{"compound": "Ge5Si4C3", "space_group": "Pm, no. 6", "system": "+3.6% shear strain between [001] and [010]", "method": "r2SCAN", "average distance from each atom to its closest neighbor [angstrom]": 1.988, "shortest C–neighbor distance in the first coordination shell [angstrom]": 1.587, "longest C–neighbour distance in the first coordination sphere [angstrom]": 2.116}
{"compound": "GaS", "space_group": "Pnnm", "system": "started as P21/c", "method": "PBEsol", "remark": "doubtful", "average distance from each atom to its closest neighbor [angstrom]": 2.326, "lattice parameter along the a axis [angstrom]": 4.602, "lattice parameter b [angstrom]": 9.582, "min. NN distance for Ga [angstrom]": 2.326}
{"compound": "AuGaS2", "space_group": "I-42d", "system": "on the lattice of AgGaS2", "method": "HSE06", "average distance from each atom to its closest neighbor [angstrom]": 2.368, "⟨d⟩ from the Au site to its 4 NNs [angstrom]": 2.544}
{"compound": "ZnCa2NSb", "space_group": "P21/m, no. 11", "system": "on the lattice of Sr2ZnNSb", "method": "PBEsol", "average distance from each atom to its closest neighbor [angstrom]": 2.277, "average distance from the Ca site to its first coordination shell [angstrom]": 2.609}